First-principles data

Within r2SCAN, a defect pair of a substitutional sulfur atom and interstitial chlorine in diamond cubic Si (Fd-3m) (charge +1, Cs symmetry, local vibrational mode: the only one, mainly a stretch of Si-Cl) is found to have an isotope shift of the harmonic wavenumber (³⁷Cl in place of ³⁵Cl at the defect's Cl) of -8.4 cm-1, a harmonic frequency shift Δω for ³⁴S relative to ³²S at the defect's sulfur site of -0.4 cm-1 and a ²⁸Si→³⁰Si isotope shift of the harmonic frequency for one Si atom 2.04 Å from the defect's Cl of -8.0 cm-1. Within r2SCAN, a defect pair of interstitial nitrogen and interstitial nitrogen in 4H-SiC (P6₃mc) (4H polytype, charge -2, Cs symmetry, local vibrational mode: the 5th highest of 6 found about its light atoms, in a phonon gap) (remark: its lab check passed, but had no case like this; further local modes may be missing) is found to have a change in harmonic vibrational wavenumber upon ¹⁵N labeling of both ¹⁴N atoms in the defect of -5.1 cm-1.